Crystal & Space group & Theory & Result & lab value \\
\hline
TbBa$_{2}$SbO$_{6}$ & Fm$\bar{3}$m, cubic & HSE06 & density 7.19 g/cm³; energy above competing phases -90 meV/atom & - \\
Rb2PbO2F2 & Pbam & r²SCAN & density 5.63 g/cm³; energy above competing phases 56 meV/atom; cohesive energy 3.68 eV/atom & - \\
Tb2CuGe4O12 & P-1 & r²SCAN & density 5.68 g/cm³; energy above competing phases 21 meV/atom & - \\
InCdCl$_{3}$ & Pm$\bar{3}$m, cubic & r2SCAN+rVV10 & density 4.06 g/cm³; energy above competing phases 62 meV/atom; cohesive energy 2.79 eV/atom & - \\
AuAgKP$_{3}$ & Cc, monoclinic & r2SCAN+rVV10 & density 5.74 g/cm³; energy above competing phases 60 meV/atom; cohesive energy 3.35 eV/atom & - \\
TlLiF$_{2}$ & P4/nmm, tetragonal & r²SCAN & density 7.11 g/cm³; energy above competing phases 57 meV/atom & - \\
ScAuSi & F-43m & r²SCAN & density 7.68 g/cm³; energy above competing phases 67 meV/atom; cohesive energy 4.78 eV/atom & - \\
Fe$_{2}$NaOCl$_{5}$ & P1, triclinic & r2SCAN+U & density 2.48 g/cm³; energy above competing phases 52 meV/atom & - \\
Eu(OH)$_{2}$·H$_{2}$O & Pmc2$_{1}$, orthorhombic & r²SCAN & density 4.58 g/cm³; energy above competing phases -2 meV/atom; cohesive energy 4.11 eV/atom; states at Fermi level 0.07 per eV per atom & Eu(OH)2(H2O) (phase not stated): density = 4.67 g/cm³ \\
CsAg2As & I41/amd & r2SCAN+rVV10 & density 5.20 g/cm³; cohesive energy 2.71 eV/atom & - \\
Eu$_{2}$GeS$_{4}$ & P2$_{1}$, monoclinic & r²SCAN & density 4.87 g/cm³; energy above competing phases -9 meV/atom; cohesive energy 4.46 eV/atom & density = 4.889 g/cm³ (α, monoclinic, 298 K, calculated from X-ray cell) \\
Li$_{3}$Si & P6$_{3}$/mmc, hexagonal & r²SCAN & density 1.21 g/cm³; energy above competing phases 124 meV/atom; cohesive energy 2.50 eV/atom; states at Fermi level 0.50 per eV per atom & - \\